DFT results

Compound  Symmetry  Case  Theory  Remark  Result  experimental value
Br10 Cs4 Ir1 Rh1  No. 139  -  GGA-PBEsol  doubtful: the cell and its end members may not have kept one structure  energy of mixing from Cs2RhBr5 and Cs2IrBr5 in the P4/mmm structure -2.596 meV/atom  -
Br2 Cl2 Mg1 Rb2  No. 139  (1 0 0) surface, 12.5 Å film  SevenNet-0+D3(BJ) (machine-learned potential)  -  surface energy 0.3 J/m2  -
Ba2BiTaO6  R-3  Na substituting for Ta, 1 in 4  r²SCAN  -  substitution energy 9.0 eV  -
Ba2 La1 O6 Ta1  No. 148  Y_Ba defect, 7.14% Y  r²SCAN  -  lattice constant a 6.138 Å; lattice constant c 14.76 Å; mean distance from the doped site to its 3 nearest neighbours 2.330 Å; change in volume per atom -0.897 %  -
Pt1 S4 Se2 Sn2  No. 8  two-dimensional crystal, 1 layer  rev-vdW-DF2  doubtful  electron affinity 5.1 eV  -
Bi1 Br6 Cs1 Ge1  No. 149  S_Br defect, 1 in 18  PET-OMat-S (machine-learned potential)  -  substitution energy 1.6 eV  -
Hf1 Pt1 Si1  No. 62  Fe_Si defect, 1 in 8  AM05  doubtful: the moment doesn't fit the electron count, so bands are partly filled on this k-mesh  computed gap between filled and empty levels 0.000 eV  -
monoclinic Ga2Se3  -  Ca_Ga defect (site 2 of 2), 1 in 20  r²SCAN  -  substitution energy -1.1 eV  -
theta-Al2O3  No. 12  (1 0 0) surface, 17.2 Å film  HSE06@PBE  -  electron affinity 1.9 eV  Al2O3 (amorphous): electron affinity = 3 eV
Au1 Cu5 Sn6  No. 162  -  HISS  -  density of states within about 0.4 eV of the Fermi level 0.262 states/eV per atom  -
Cr3WMo2C6  P3m1  neutral C vacancy (site 4 of 6), 48-atom cell, from the pure elements  r²SCAN+SOC  doubtful: it includes the strain energy of another functional's geometry  formation energy 1.9 eV  -
O3 Pd1 Se1  -  neutral V_Pd defect in a sheet, 40-atom cell  r²SCAN+rVV10  doubtful  electron affinity 5.5 eV  -